DFT results

GGA-PBEsol gives the band of the antisymmetric N-C stretch of CH3 bonded to N (mixed with the rock of CH3 bonded to N; 2 modes per cell) at the reacting site after the step O-SiMe3* + Sn(NMe2)4 → O-Sn(NMe2)3* + SiMe3(NMe2) (earlier: SiMe3(NMe2) binds at O-H and loses NMe2 as HNMe2) on hydroxylated α-cristobalite SiO2(101) (single silanols, 4.9 OH/nm²) (simulation cell of 1.6 nm²) (remark: not checked against measurements; the product may have lower forms) a surface-normal component of the infrared intensity per cell of 73 km/mol.
GGA-PBEsol gives the band of the Si-O stretch of OH bonded to Si (one mode per cell) on Si(111), with one OH on each top Si atom (1.2 nm² cell) (remark: not checked against measurements; an idealized termination) a surface-normal component of the infrared intensity per cell of 330 km/mol.
GGA-PBEsol predicts that the band of the antisymmetric C-H stretch of CH3 bonded to N (the lower in wavenumber of 2 such; 2 modes per cell) at the reacting site after the step N-H* + Mo(NtBu)2(NMe2)2 → N-Mo(NtBu)2(NMe2)* + HNMe2 on β-Si3N4(0001) with 6.0 NH2 and 6.0 NH per nm² (1.5 nm² cell) (remark: not checked against measurements; the product may have lower forms) has a surface-normal component of the infrared intensity per cell of 15 km/mol.